Computed values

[DFT-HSE06] AuSnAs (11-20) surface (P3m1, #156), 9.8 Å film: calculated energy band gap = 0.00 eV
[HSE12s] BaCuGa2 (Cmcm, #63): calculated energy band gap = 0.00 eV
[DFT-HSE06] Ni2B (dinickel boride) (Fm-3m, #225): calculated energy band gap = 0.00 eV; vs experiment: Ni2B (I4/mcm): band gap = 0 eV (metallic, no gap)
[DFT-PBEsol] Ba2EuReO6 (Fm-3m, #225) (remark: not the ground state): calculated energy band gap = 0.00 eV
[DFT-r2SCAN] FeNi4 (I4/m, #87): calculated energy band gap = 0.00 eV
[DFT-HSE06] ZrAuGa (P-6m2, #187): calculated energy band gap = 0.00 eV
[DFT-r2SCAN] Sr2Pd3AuSnGe3 (Cm, #8): calculated energy band gap = 0.00 eV
[DFT-PBEsol] Nb3ReSe8 (Cm, #8), two-dimensional (2D) nanosheet, 2 layers: calculated energy band gap = 0.00 eV
[r2SCAN+SOC] YTi2Al4 (100) surface (I4/mmm, #139), 10.3 Å film: calculated energy band gap = 0.00 eV
[DFT-PBEsol] YAgS2 (100) surface (C2, #5), 10.0 Å film: calculated energy band gap = 1.61 eV
[DFT-HSE06] LaCeIr2Ga6 (Amm2, #38): calculated energy band gap = 0.00 eV
[DFT-HSE06] Co3Ni2Al5 (110) surface (P4/mmm, #123), 8.0 Å film: calculated energy band gap = 0.00 eV
[HISS] BeTl2SiTe4, (100) thin film, about 8 Å thick (on the ordered crystal's own axes): calculated energy band gap = 1.14 eV
[MS-B86bl] ordered MgSe0.5Te0.5 (110) surface (I-42d, #122), 4.4 Å film: calculated energy band gap = 3.55 eV
[DFT-PBEsol] Pd5Ag4Zn (P4/mmm), (110) surface, 4.0 Å film: calculated energy band gap = 0.00 eV
[HLE17] InGa2As2Sb (Imm2, #44): calculated energy band gap = 0.00 eV
[DFT-r2SCAN] MnWFeB2 (Cmmm): calculated energy band gap = 0.00 eV
[DFT-PBEsol] Ba2SrInGaSn2 (P1, #1): calculated energy band gap = 0.00 eV
[DFT-r2SCAN] RbInPo (P2_1/m, #11): calculated energy band gap = 0.00 eV
[HSEsol] CaLaCuTe3 (P2_1/m, #11): calculated energy band gap = 1.10 eV
[DFT-HSE06] Fe4Zn3, (001) film, about 10 Å thick ({100} on the underlying cubic axes): calculated energy band gap = 0.00 eV
[DFT-r2SCAN] Ti6VRh5 (Cmmm): calculated energy band gap = 0.00 eV
[DFT-r2SCAN] Sr2RuGa (R3m): calculated energy band gap = 0.00 eV
[DFT-HSE06] Cu5Al2Si (100) surface (I4/mmm, #139), 9.4 Å film: calculated energy band gap = 0.00 eV
[HSE06+D3] InSb5Te9 (Cm), sheet, 1 layer: calculated energy band gap = 0.80 eV
[sX-LDA] LiSrAs (Pnma): calculated energy band gap = 1.35 eV
[HLE16] ordered Cd0.2Hg0.8Te (010) surface (Imm2, #44), 11.5 Å film: calculated energy band gap = 1.20 eV; vs experiment: bulk Cd0.2Hg0.8Te (alloy, F-43m): band gap = 0.16 eV (298 K, optical absorption)
[mBEEF] BaMgGe (Pnma, #62): calculated energy band gap = 0.40 eV
[DFT-PBEsol] ScCr3W2 (Cm, #8): calculated energy band gap = 0.00 eV
[r2SCAN+SOC] Hf2InC (hafnium indium carbide) (R3m, #160), (11-20)-oriented surface, 9.8 Å film: calculated energy band gap = 0.00 eV; vs experiment: bulk Hf2InC (211 MAX phase, P63/mmc): band gap = 0 eV (a metal, no gap)
[PBEsol+D3] RbMgAgTe2, (100) thin film, about 9 Å thick, with S for the outermost Te: calculated energy band gap = 1.08 eV
[DFT-r2SCAN] Mn5Si (P4/mmm) (remark: doubtful: it relaxed to a cell whose proportions differ from the given one's by over 8%): calculated energy band gap = 0.00 eV